Computed values

B3LYP-D4/C-PCM with 12 explicit outer waters gives aqueous [MgCl(H2O)5]⁺ (octahedral, singlet) an average bond distance r(Mg–Cl) of 2.549 angstrom, a ⟨r(Mg–OH2)⟩ of 2.092 angstrom, a number of hydrogen bonds donated to outer-sphere water molecules of 8 and a total number of HBs accepted from the outer solvating waters of 3.